1. pirquitasite (Ag2ZnSnS4) [I-4, #82]: PBEsol+D3(BJ) computed band gap 0.51 eV
2. NaAg2BiBr3Cl3 [P1]: LDA formation energy referenced to the R3 phases of NaAg2BiBr6 and NaAg2BiCl6 4.962 meV/atom
3. Y2Se3 [P-3m1]: GW (G0W0@r2SCAN) computed min. direct gap 2.592 eV
4. β-Al2TiO5 [Cmcm], +2% uniaxial strain along [001]: rigid-ion Morse (force field) (remark: doubtful: it relaxed to a cell whose proportions differ from the given one's by over 8%) strain energy per atom 2.012 meV/atom, uniaxial stress (tension positive) 3.062 GPa